{"compound": "calcium zinc aluminum germanide Ca3ZnAl3Ge2", "space_group": "#189", "system": "neutral vacancy on the Ca sublattice (V_Ca), 27-atom simulation cell, with respect to the elemental phases", "method": "optB86b-vdW", "remark": "doubtful: it includes the strain energy of another functional's geometry", "E_f [eV]": 2.5}